Crystal  Space group  Functional  Remark  Result
rhombohedral TlInF₆  R-3, No. 148  WC  doubtful  direction-averaged hole mass mh (harmonic mean) 2.164 mₑ
trigonal Ca₆SO₂Cl₆  P-31m, No. 162  HSE06+D3(BJ)  -  me* 0.76 mₑ